Computed values

Formula; Space group; Theory; Result
K2NpI6; #148; r2SCAN+rVV10; absolute local spin moment on Np including SOC 3.00 μ_B
Y2FeAuC; P4/mmm; DFT-r2SCAN; absolute local spin moment on Fe including SOC 2.04 μ_B
Ba6PtRu2O12Cl2; P-3m1; DFT-r2SCAN; absolute local spin moment on Ru including SOC 1.41 μ_B
Ta5CrMn4; #123; DFT-r2SCAN; "absolute local spin moment on Cr including SOC 0.97 μ_B; net spin magnetisation including spin-orbit coupling 0.79 μB per formula unit"
KSrIrO3; #12; DFT-r2SCAN; "absolute local spin moment on Ir including SOC 0.78 μ_B; absolute local spin moment on O including SOC 0.20 μ_B"
TlPbNpBr6; P-31c; r2SCAN+U; "absolute local spin moment on Np including SOC 3.65 μ_B; net spin magnetisation including spin-orbit coupling 3.88 μB per formula unit"
K2GaNpCl6; #146; r2SCAN+rVV10; "absolute local spin moment on Np including SOC 3.54 μ_B; net spin magnetisation including spin-orbit coupling 3.88 μB per formula unit"
VRh2Pt3; #70; DFT-r2SCAN; "absolute local spin moment on V including SOC 1.12 μ_B; absolute local spin moment on Rh including SOC 0.27 μ_B; absolute local spin moment on Pt including SOC 0.12 μ_B; net spin magnetisation including spin-orbit coupling 0.37 μB per formula unit"
Rb2MoI5Br; Fmm2; r2SCAN+U+rVV10; absolute local spin moment on Mo including SOC 2.17 μ_B
Rb2LiYbCl6; #225; r2SCAN+rVV10; absolute local spin moment on Yb including SOC 0.81 μ_B
CuRuTeO6; #15; r2SCAN+U; "absolute local spin moment on Cu including SOC 0.71 μ_B; absolute local spin moment on Ru including SOC 1.03 μ_B"
Cs2BaUSe4; #10; r2SCAN+rVV10; "absolute local spin moment on U including SOC 1.89 μ_B; net spin magnetisation including spin-orbit coupling 1.91 μB per formula unit"
PdPaF6; P-1; r2SCAN+rVV10; "absolute local spin moment on Pd including SOC 0.78 μ_B; net spin magnetisation including spin-orbit coupling 0.99 μB per formula unit"
CeNpN3; #62; DFT-r2SCAN; "absolute local spin moment on Ce including SOC 0.71 μ_B; absolute local spin moment on Np including SOC 1.10 μ_B; net spin magnetisation including spin-orbit coupling 1.90 μB per formula unit"
TlCeCu2F8; I422; r2SCAN+U; "absolute local spin moment on Ce including SOC 0.78 μ_B; absolute local spin moment on Cu including SOC 0.71 μ_B; net spin magnetisation including spin-orbit coupling 1.01 μB per formula unit"
K2CoI3Br; #11; r2SCAN+U+rVV10; absolute local spin moment on Co including SOC 2.55 μ_B